Simulation summary

rev-vdW-DF2 gives CCHCHCHC(C)CHC* on CN-precovered Ru(0001), 2.0 CN nm⁻² (A = 1.02 nm²) a nearest surface Ru distance from adsorbate C of 1.97 Å and a r_max(C–C), adsorbate-internal bonds of 1.49 Å.